| formula | system | method | remark | surface deformation energy [eV] | distortion energy of the adsorbate, E_dist,ads [eV] | interaction energy (E_int) of the distorted fragments, adsorbate and surface [eV] | non-local dispersion part of the adsorption energy [eV] | ZPE change on adsorption [eV] | highest-frequency harmonic mode of the adsorbate [cm⁻¹] |
|---|---|---|---|---|---|---|---|---|---|
| CH3F adsorbed on α-cristobalite SiO2(101) with 2.4 OSiMe3 and 2.4 OH per nm² | coverage 0.61 per nm², intact | r²SCAN+rVV10 | one of several forms of this termination | 0.05 | 0.00 | -0.48 | -0.19 | 0.04 | 3147 |